Calculated properties

According to r2SCAN meta-GGA, tetragonal Y5Pd2Ag (I4/mcm) has a formation energy of -0.53 eV per atom. According to r2SCAN meta-GGA, tetragonal LaPt2AlSi (P4/nmm) has a quadrupole coupling size (Al) of 1.30 MHz, a highest NQR line (Al) of 0.391 MHz, a field gradient Vzz (Si) of -0.70 ×10²¹ V/m² and a field gradient's asymmetry (Si) of 0.00.